Simulation summary

- Sn3Te2Se (P-3m1), (10-10) surface, ending in Sn (out of SnTe) over Te (out of SnTe) and SnSe: r2SCAN+rVV10 mean of the two principal surface stresses (tension positive) 0.1 N/m
- (001) LaMg$_2$Ni$_2$ surface (C2/m), top layer Mg, then Ni: r2SCAN mean of the two principal surface stresses (tension positive) 0.6 N/m
- (100) RuIrO$_4$ surface (Cmmm), top layer O, then RuIrO$_2$: r2SCAN mean of the two principal surface stresses (tension positive) 1.4 N/m
- (01$\bar{1}$2) GdTi$_6$Sn$_4$ surface (R$\bar{3}$m), top layer Sn, then 2 Ti: r2SCAN mean of the two principal surface stresses (tension positive) 1.2 N/m
- (110) NaCl-type thorium monoarsenide surface, top layer half a plane of ThAs, then ThAs: r2SCAN+rVV10 mean of the two principal surface stresses (tension positive) 1.2 N/m
- (110) AgMnS$_2$ surface (C2/m), top layer S, then AgMn: r2SCAN mean of the two principal surface stresses (tension positive) 1.7 N/m
- (100) NbSiAs surface (P4/nmm), top layer NbSiAs, then NbSiAs: r2SCAN mean of the two principal surface stresses (tension positive) 0.9 N/m
- intermetallic TbPt₂Sn (P6₃/mmc, #194), (101̄3) surface, terminated by half a plane of Sn over TbPt₂: r2SCAN mean of the two principal surface stresses (tension positive) 1.1 N/m
- (110) Ti$_3$O$_3$N$_2$ surface (Cmcm), top layer 2 N, then O: r2SCAN mean of the two principal surface stresses (tension positive) 1.5 N/m
- SmPt2Si2 (P4/nmm), (100) surface, ending in SmPt2Si2 over SmPt2Si2: r2SCAN mean of the two principal surface stresses (tension positive) 2.6 N/m
- (201) Ag$_2$CuF$_4$ surface (Cmmm), top layer F, then Ag$_2$CuF$_2$: r2SCAN mean of the two principal surface stresses (tension positive) 1.1 N/m
- (101) GdPd$_2$Ge$_2$ surface (I4/mmm), top layer half a plane of Gd, then Pd: r2SCAN mean of the two principal surface stresses (tension positive) 0.9 N/m